Calculated properties

We ran r²SCAN+rVV10 on Cs₃AuI₂ (Immm) and found that its energy above hull (E_hull) is 72 meV per atom, its E_coh is 2.75 eV/atom, its theoretical density is 4.44 g/cc and its formation energy per atom including spin-orbit coupling is -1.206 eV/atom.

When Ta3C2 (R-3m) is calculated with r2SCAN meta-GGA, the g(E_F) is 0.24 per eV per atom.